Calculated properties

Within r2SCAN meta-GGA, the (100) face of BiMg8 [I4/mmm] (9.7 Å thick film) is found to have a mean distance to the nearest neighbour of 3.143 Å, a distance between the film's outermost nuclei of 8.096 Å and a shortest distance between two atoms of 3.115 Å.
Within r2SCAN meta-GGA, a neutral Si vacancy (8-fold site) in Sc3Si5 [P1] (32-atom cell) is found to have a density of states within about 0.4 eV of the Fermi level of 0.352 states/eV per atom.
CaCoSb2 [P4/nmm] was studied in HISS, where its magnetic moment equals 0.46 μB per atom.
Within HSE12s, a Fe dopant on a W site (Fe_W) in Al5W [P6_322] (on 1 of 6 sublattice sites) is found to have a density of states within about 0.4 eV of the Fermi level of 0.178 states/eV per atom.
Within r2SCAN meta-GGA, O4Ti2V [Fdd2] (remark: doubtful) is found to have a bulk modulus of 202 GPa.
A neutral missing Pt atom (v_Pt) in Pd2PtZr [P4/mmm] (32-atom supercell) was studied in r2SCAN meta-GGA, where its mean outward shift of the defect site's first shell of neighbours equals -0.018 Å and its largest shift of a host atom equals 0.043 Å.
Within r2SCAN meta-GGA, a C dopant on an O site (C_O) (site 1 of 3) in Cu3O5Sr2 [Cmmm] (20% C doping) is found to have a lattice constant a of 3.708 Å, a lattice constant b of 22.58 Å, a lattice constant c of 3.425 Å, a mean distance from the doped site to its 2 nearest neighbours of 1.854 Å and a change in volume per atom of 9.089 %.
Within DFT (PBEsol), the (001) face of NiPt6Zn2 [Fmmm] (11.7 Å thick film) is found to have a mean distance to the nearest neighbour of 2.606 Å, a distance between the film's outermost nuclei of 9.862 Å and a shortest distance between two atoms of 2.588 Å.
Within DFT-LDA, the (11-20) face of WC-type SeZr (21.2 Å thick film) is found to have a density of states within about 0.2 eV of the Fermi level of 0.501 states/eV per atom.
The (100) face of ordered In0.6Al0.4P [C2] (9.0 Å thick film) was studied in HSE06 hybrid DFT, where its ionization energy equals 4.97 eV.
Zn substituting for In in Rb2NaInI4 [P2/m] (1 in 4) was studied in DFT-LDA (remark: doubtful: it includes the strain energy of another functional's geometry), where its substitution energy equals 1.62 eV.
Within r2SCAN meta-GGA, the (010) face of C54 Al2Ru (8.0 Å thick film) is found to have a surface energy of 2.58 J/m².
A Se dopant on a Ta site (Se_Ta) in wolframite-type scandium tantalate (on 1 of 4 sublattice sites) was studied in WC, where its net spin moment of the cell equals 1 μB and its largest spin moment on one atom equals 0.186 μB.
AlB2GaP4 [Cm] was studied in r2SCAN meta-GGA, where its computed widest gap near the Fermi level equals 0.938 eV and its computed gap between filled and empty levels equals 0.938 eV.
Within B1WC, a neutral missing Zn atom (v_Zn) in CdMg2O4Zn [P4/mmm] (32-atom supercell) (remark: doubtful: the moment doesn't fit the electron count, so bands are partly filled on this k-mesh) is found to have a computed widest gap near the Fermi level of 1.743 eV, a computed gap between filled and empty levels of 0.000 eV, a net spin moment of the cell of 1 μB and a largest spin moment on one atom of 0.177 μB.
Within DFT (PBEsol), the (11-20) face of CuSbSr [P6_3/mmc] (4.5 Å thick film) is found to have a surface energy of 0.83 J/m².
Within PBEsol+SOC, Ca substituting for Pu in PuNiGa [P31m] (1 in 9) (remark: not the ground state) is found to have a density of states within about 0.4 eV of the Fermi level of 1.713 states/eV per atom, a net spin moment of the cell of 35.61 μB, a largest spin moment on one atom of 4.437 μB and a largest orbital moment on one atom, in size of 2.716 μB.
Si substituting for Al (12-fold site) in Al3C [R-3m] (1 in 21) was studied in PET-OMat-S (machine-learned potential), where its substitution energy equals 0.50 eV.
A Sb dopant on a Sn site (Sb_Sn) (site 3 of 3) in BiMg6Sn5 [C2/m] (on 1 of 10 sublattice sites) was studied in r2SCAN meta-GGA, where its lattice constant a equals 9.610 Å, its lattice constant b equals 14.90 Å, its lattice constant c equals 4.614 Å, its mean distance from the doped site to its 12 nearest neighbours equals 3.284 Å and its change in volume per atom equals 0.386 %.
A neutral Sc-on-Ir antisite defect (Sc_Ir) in CuIr2Sc3 [P4/mmm] (24-atom supercell) was studied in r2SCAN meta-GGA, where its density of states within about 0.4 eV of the Fermi level equals 0.554 states/eV per atom.
Within r2SCAN meta-GGA, Y2Pt2In [P4/mbm] is found to have a lattice constant a of 7.766 Å, a lattice constant c of 3.643 Å, a density of 10.32 g/cm³, a mean distance to the nearest neighbour of 2.889 Å and a shortest distance between two atoms of 2.850 Å.
Within GW (G0W0 from r2SCAN), CuMgO4V [Cmcm] is found to have a computed widest gap near the Fermi level of 2.885 eV and a computed gap between filled and empty levels of 2.885 eV.
A Nb dopant on a Ta site (Nb_Ta) in HfSeTa [P4/nmm] (on 1 of 8 sublattice sites) was studied in MS-B86bl (remark: doubtful: it includes the strain energy of another functional's geometry), where its substitution energy equals -0.12 eV.
Within HSE06 hybrid DFT, Fe substituting for Ru in LaRuSbO6 [P312] (1 in 6) is found to have a substitution energy of -1.23 eV.
Fe2RbTe3 [C222_1] was studied in r2SCAN meta-GGA (remark: doubtful: the cells may differ in a second way, such as a distortion that only some of them made, so their differences needn't come from the stated change), where its density of states within about 0.4 eV of the Fermi level equals 0.511 states/eV per atom.
A sheet of HfSnPtS6 [P312] (2 layers) was studied in HISS, where its computed band gap equals 2.78 eV.
Within r2SCAN meta-GGA, a neutral missing Rh atom (v_Rh) in Ba3BiO9Rh2 [P-3m1] (30-atom supercell) (remark: doubtful: the moment doesn't fit the electron count, so bands are partly filled on this k-mesh) is found to have a net spin moment of the cell of 6.875 μB and a largest spin moment on one atom of 1.255 μB.
Within DFT (PBEsol), a neutral Sr vacancy in Sr3Ir4Sn4 [I-42m] (33-atom cell) is found to have a density of states within about 0.4 eV of the Fermi level of 0.515 states/eV per atom.
Within rVV10, CNb2STe [P3m1] is found to have a formation energy of -0.74 eV per atom.
Within r2SCAN meta-GGA, a Si dopant on a Ti site (Si_Ti) in delta′-dititanium nitride (12.5% Si doping) is found to have a lattice constant a of 4.114 Å, a lattice constant c of 8.560 Å, a mean distance from the doped site to its 3 nearest neighbours of 2.018 Å and a change in volume per atom of -3.997 %.
The (11-20) surface of CaCu2Al [R3m] (6.3 Å film) was studied in HSE12s, where its density of states within about 0.2 eV of the Fermi level equals 0.393 states/eV per atom.
Within DFT (PBEsol), the (101) surface of VCo3Ga2 [P4/mmm] (10.4 Å film) is found to have a density of states within about 0.2 eV of the Fermi level of 0.727 states/eV per atom.